First-principles data

## interstitial La in amorphous Si4O5N2, charge state +2, ground-state site in each structural model, averaged over models
r2SCAN meta-GGA results
remark: a learned potential made the glass; charge or spin leaves the guest in some cells
electrons lost by La according to Bader charge analysis: 2.19 e
N↑ − N↓: 1 μB

## gas-phase dissociative ionization e⁻ + SeCl(NEt2) → SeCl⁺ + NEt2 + 2 e⁻
r²SCAN-D4//ωB97X-D3(BJ) results
remark: not checked against measurements
thermochemical threshold E_th(0 K): 11.41 eV

## SiHCl3* → SiHCl2* + Cl*, Co/Si-terminated CoSi(100), 0.6 iPr-dad nm⁻² precoverage, 1.56 nm² cell, iPr-dad: 1,4-diisopropyl-1,4-diazabutadiene
optB88-vdW//rev-vdW-DF2 results
remark: not checked against measurements
surface reaction energy ΔE, each adsorbate in its own cell: -0.24 eV

## hexagonal SiC in #186, one O atom replacing C at a (6,2) stacking fault (double Shockley type) on the (0001) plane, 4H stacking, Zhdanov indices ordered towards the Si face, total charge 0 e
r2SCAN meta-GGA results
remark: not checked against measurements; a lower structure may be missing
E_seg at the site nearest the fault plane, negative for binding: -0.441 eV

## β-ZrF4(-111), reaction Zr* + 4 F* + 2 NH3(g) → Zr vacancy + ZrF4(NH3)2(g) at a top Zr atom (originally bonded to 6 F), 1.80 nm² cell
HSE06-D3(BJ)//r²SCAN+rVV10 results
remark: not checked against measurements
ΔE_rxn per atom removed (overall reaction): 0.63 eV

## 2×1-reconstructed, hydrogen-passivated silicon (001) surface under −3.0% epitaxial strain, neutral S atom on Si's site, 2.22 nm² supercell
HSE06-D3(BJ)//r²SCAN+rVV10 results
remark: a carrier lies partly on the slab's underside; its electronic state is in doubt; its k-points omit Γ, so the gap may be too wide
computed gap of the thin slab with its surface states (with S in the fourth atomic layer (under a dimer row)): 0.31 eV
highest occupied level of the slab (with S in the fourth atomic layer (under a dimer row), relative to vacuum): -3.74 eV
lowest unoccupied level of the slab (with S in the fourth atomic layer (under a dimer row), relative to vacuum): -3.43 eV

## alpha-Al2O3, Ni at an interstitial site, charge +3, spin 1/2, about Ci symmetry, nucleus: Al with 6 O at 1.80 to 1.98 Å and 1 Ni at 2.28 Å, 2.28 Å from the atom with the most spin, mean of 2 alike
HSE06 hybrid DFT results
aluminum-27 nuclear quadrupole coupling eQV_zz/h: -1.08 MHz
EFG asymmetry parameter η: 0.21
Voronoi spin population of the atom: -0.002 electrons
N_p↑ − N_p↓ in the atom's PAW sphere: -0.001 electrons

## Si(100)-(2×1) with the dangling bond of each dimer atom saturated by H, band of the bend of SiH bonded to three Si (10 modes per cell) at the reacting site before the step Si-H* + MoOCl4 → Si-MoOCl3* + HCl, cell area 1.2 nm²
DFT (PBEsol) results
remark: not checked against measurements
integrated IR absorption intensity per cell, polarised along the surface normal: 0.7 km/mol

## gas-phase dissociative electron attachment e⁻ + As(SMe)3 → As(SMe)2 + SMe⁻
r²SCAN-D4//ωB97X-D3(BJ) results
remark: not checked against measurements
thermochemical threshold E_th(0 K): 0.64 eV

## the reaction Rh(Me-amd)(CO)2* → Rh(Me-amd)(CO)* + CO* on Rh(111) precovered with 23.5 B per nm², 1.57 nm² cell, Me-amd: N,N'-dimethylacetamidinate
harmonic transition-state theory on optB88-vdW//rev-vdW-DF2 results
remark: the same calculation in rev-vdW-DF2 missed its lab check on clean surfaces' barriers; the surface itself rearranges; an adsorbed state may be short-lived; the layer has a lower arrangement that the search missed; the search may have missed a lower arrangement of the layer; may be too fast, as any rise to the separated fragments isn't counted
log10 of the forward rate constant in s⁻¹ at 200 °C: 1.5
log10 of the forward rate constant in s⁻¹ at 300 °C: 4.1
log10 of the forward rate constant in s⁻¹ at 400 °C: 6.0

## dimerized Ge(100)-(2×1) with one terminal Ge-H bond per dimer atom, etch step (*Ge)2(*GeH)GeCl + HCl(g) → (*Ge)(*GeH)GeCl2 + *GeH (HCl breaking the Ge-Ge back bond), 1.28 nm² surface cell
HSE06-D3(BJ)//r²SCAN+rVV10 results
remark: not checked against measurements
energy change on adsorption of the intact reactant (negative if bound): -0.33 eV
reaction energy ΔE_r (product relative to isolated reactants): 0.20 eV

## aqueous species Nb(O2)3(H2O)2⁻, roughly dodecahedral, singlet, ligand bound by 6 O; ligand, in any protonation state: peroxide
B3LYP-D4/C-PCM with no outer waters results
O–H bond length for the most positively charged H: 0.972 angstrom
zero-point energy: 173.6 kJ/mol
CN of Nb: 8

## Si(001)–Al2O3 interface, Al atom (bonded to 4 O at 1.71 to 1.86 Å; 4.5 Å from the defect's centre; 3.2 Å into the amorphous Al2O3 from the interface) at a Si dangling bond (backed by two Si and one O) (charge 0; spin moment 1 μB; 0.6 Å into the Si from the interface) in a stack
HSE06 ΔSCF results
remark: atoms' shifts narrowly missed their lab check; one small model of the interface; the mean of any spin-split line; the frozen core made Al's shifts 12% off in test molecules
Al 2p XPS peak shift toward higher binding energy from the average position inside the amorphous Al2O3 before the defect is introduced: -0.78 eV

## hydroxylated m-ZrO2(001) (7.5 bridging OH/nm²) after adsorption of 0.9 HCl/nm², 1.07 nm² surface cell
RPBE//r²SCAN+rVV10 results
surface-modification-induced change in vacuum level relative to the electrostatic potential at the slab center: 0.09 eV

## AsH3 on hydroxylated wurtzite-phase ZnO(0001) carrying 5.6 μ-OH groups per nm², non-dissociative adsorption, θ = 0.92 nm⁻²
ωB97M-V//r²SCAN+rVV10 results
remark: not checked against measurements; the slab has an unscreened polarization field
adsorption energy E_ads (negative = exothermic): -0.42 eV

## wurtzite AlN in P63mc, Hf on Al's site next to Ti on Al's site, charge -1, spin 3/2, about C1 symmetry, nucleus: Ti with 4 N at 2.07 to 2.18 Å, part of the defect and with the most spin
DD-PBE0 on HSE06 geometries results
remark: transition-metal guests' couplings missed their lab check; the ground state is unsure; the orbital term is left out, and may be large
A_dip(⁴⁷Ti) (A∥ = A_iso + 2A_dip): -3.78 MHz

## (001) face of bare monoclinic WO3, ordered monolayer of the carboxylic acid C7HF5O2 (R-COOH → RCOO* + H*, R = pentafluorophenyl, H* on a surface anion), molecular coverage 1.84 nm⁻², 1 per periodic cell
rev-vdW-DF2 results
remark: this kind of calculation missed its lab check; protons moved, so the layer isn't quite the equation's product
d_SAM (top uncoated-surface atom to top adsorbate atom, excl. H): 4.4 angstrom

## aminated m-HfO2(001) surface with bridging NH2 and bridging OH coverages of 3.8 and 3.8 nm⁻², respectively, C atom (bonded to 3 H and C; C-C 1.50 Å) of intact adsorbed acetylacetone (enol), at a coverage of 0.95/nm²
PBEsol ΔSCF on r²SCAN+rVV10 geometries results
remark: its lab check passed, but had no case like this; the surface is metastable, as it has a lower form; at best metastable, as a reacted form is lower
BE(C 1s) relative to E_vac of the surface prior to adsorption (single-line experimental calibration): 290.17 eV

## amorphous Ga-Zn oxide (Ga:Zn = 1:2), O atom (bonded to 1 Ga and 3 Zn at 1.90 to 2.30 Å) (the lower in coupling of 2 such), defect-free, quenched sample 5
HSE06 on r²SCAN geometries results
remark: such values missed their lab check; a learned potential made the glass
¹⁷O quadrupole coupling constant (C_Q): 2.43 MHz

## gas-phase ligand exchange PtH(CH3)2Cp + BH3 → PtH2(CH3)Cp + BH2CH3
ωB97X-D3(BJ) results
d(Pt-C) for the reacting bond of reactant 1: 2.05 angstrom
Pt-C Mayer BO (reacting bond, reactant 1): 0.91
q(Pt) (Hirshfeld, reactant 1): 0.42 e
second reactant's reacting B–H bond length: 1.20 angstrom
Mayer's bond order for the reacting boron-hydrogen bond in the second-listed reactant: 0.98
q_Hirshfeld(B) in reactant 2: 0.18 e

## gaseous PMe2(OtBu), name: (tert-butoxy)dimethylphosphine
CCSD(T)//ωB97X-D3(BJ) results
remark: not checked against measurements
vertical ionization energy: 8.36 eV
adiabatic ionization energy (AIE): 7.55 eV

## crystalline BAs (F-43m) containing 6.25 Se_As impurities per hundred As sites (2.3×10²¹ cm⁻³), periodic neutral impurities, r2SCAN lattice of the undoped host, spin-orbit coupling neglected
r2SCAN meta-GGA results
remark: not checked against measurements
v_doped/v_undoped (band velocity at the Fermi surface, supercell folding corrected): 0.97
Fermi-surface spectral weight of the unfolded band: 89 %
relative Se weight in the band's Fermi-surface states: 8.4 %
contribution of the replaced host atom to the band at the Fermi surface before doping: 3.4 %

## cubic W in #229, freestanding 1.12 nm thick membrane with (110) surface orientation, made, 5 atomic layers thick, top surface covered by an ordered chlorine overlayer at 7 atoms nm⁻², T = 300 K, current ∥ [001]
RPBE on rescaled r²SCAN geometries results
remark: not checked against measurements; the adsorbed atoms are so close that they probably repel and overlap
ballistic conductance divided by width (G_b/W): 11.6 G₀/nm
ballistic conductance per unit cross-sectional area: 0.796 ×10¹⁵ S/m²
ballistic conductance per unit area normalised by its bulk value: 0.884
σ/σ_bulk (same constant τ): 0.603
ballistic conductance relative to the clean film along the same crystal direction: 0.663

## Zn substituted at the Ta position in non-crystalline TaB2, averaged over sites
RPBE on r²SCAN geometries results
remark: not checked against measurements; a learned potential made the glass; only 2 sites gave a value; sites were chosen for an easy hop of the host's atom
binding energy with an adjacent tantalum vacancy, positive when binding is favorable: 0.17 eV

## amorphous In-Zn oxide (In:Zn = 1:3), O atom (bonded to 1 In and 3 Zn; 3.14 Å from the defect) at an O vacancy holding two H (charge +2; as one H on metal and a hydroxyl; the missing O was bonded to 4 Zn; nearest metals Zn at 1.9 Å, Zn at 1.9 Å, Zn at 2.1 Å, Zn at 3.2 Å and Zn at 3.4 Å)
r2SCAN meta-GGA results
remark: such values missed their lab check; a learned potential made the glass
¹⁷O quadrupole coupling constant (C_Q): -2.94 MHz
EFG asymmetry parameter η: 0.67

## clean Si(001)-(2×1) surface, ε_xx = ε_yy = +1.5%, neutral N atom on Si's site, 2.44 nm² surface cell
r²SCAN+rVV10 results
remark: this method missed its lab check; includes a rearrangement of the surface
layer-9-to-top-layer segregation energy, negative values favour segregation: -2.49 eV
energy change on moving the atom from the ninth to the third layer, between dimer rows: 0.15 eV
layer-9-to-layer-3 segregation energy, beneath-dimer-row position, negative values favour segregation: -1.43 eV
ΔE_seg (L9 → L4, trough site between dimer rows), <0 favourable: 0.10 eV
energy of the atom in the fourth layer under a dimer row relative to the ninth layer: -1.79 eV
E_seg, 9th → 6th layer (negative if favorable): 0.06 eV

## zinc-blende InP, P self-interstitial, charge +1, Cs symmetry, local vibrational mode: the 6th highest of 7 found about its light atoms, mostly of atoms other than the defect's P, in a phonon gap
r2SCAN meta-GGA results
kinetic-energy fraction of the mode carried by the higher-contributing of 2 P atoms 2.23 Å from the defect's P: 0.39
E_kin(atom)/E_kin(mode) for P at 2.23 Å from the defect P (smaller ratio of 2 such atoms): 0.38
modal KE fraction (nearby In, higher value of 2): 0.07
squared amplitude of the normalized mass-weighted eigenvector on a nearby In atom (smaller value of 2 such atoms): 0.06
proportion of the vibrational mode's kinetic energy localised on the phosphorus of the defect: 0.02

## InMe3 adsorbed on bare rutile GeO2(110), coverage 0.93 per nm², reacted: split into InC2H6 (on O) and CH3 (on Ge), 1 In-C bond opened
r²SCAN+rVV10 results
remark: not checked against measurements; depends on the slab's thickness
reaction energy for chemisorption from the gas, with reaction at the surface (negative = exothermic): -3.12 eV

## clean (010) surface of β-Ga2O3, surface O atom (bonded to 2 Ga, and to Zr of the adsorbate; 0.1 Å below the adsorbate-free surface's top heavy atom; one of 2 alike) beside reacted ZrCl4 (split into Cl3Zr (on Ga and O) and Cl (on Ga)), at a coverage of 0.73/nm²
r²SCAN+rVV10 results
remark: the surface is metastable, as it has a lower form; other products may be lower
minimum bond distance r_min(O–Ga): 1.84 angstrom
longest O–Ga bond length: 2.01 angstrom
bond length between surface O and adsorbate Zr: 2.10 angstrom

## cubic Al in #225, randomly distributed substitutional Ga on Al sites, 5.8 defects per 100 lattice sites
DFT (PBEsol) results
rms displacement u_rms of atoms from their lattice sites: 0.01 angstrom
ε₁,max over all cells, relative to the perfect crystal at equal volume, ±2 points: 0.2 %

## amorphous indium zinc oxide with an atomic In:Zn ratio of 1:2, O atom (bonded to 2 In and 2 Zn; 3.20 Å from the defect) at interstitial H (charge -1; as a hydroxyl; nearest metals Zn at 2.4 Å, In at 2.5 Å, Zn at 2.6 Å, In at 2.7 Å and Zn at 2.7 Å)
r2SCAN meta-GGA results
remark: such values missed their lab check; a learned potential made the glass; it may ionize in a larger cell; metals trap two of the electrons, and in HSE06 such forms are almost never as stable as charge +1
¹⁷O quadrupole coupling constant (C_Q): 2.40 MHz
EFG asymmetry parameter η: 0.81

## amorphous indium gallium oxide with an atomic In:Ga ratio of 1:5, Ga atom (bonded to 5 O at 1.83 to 2.26 Å), non-defective cell, melt-quench realization 6
HSE06 on r²SCAN geometries results
remark: such values missed their lab check; a learned potential made the glass
⁷¹Ga quadrupolar coupling constant C_Q: 24.4 MHz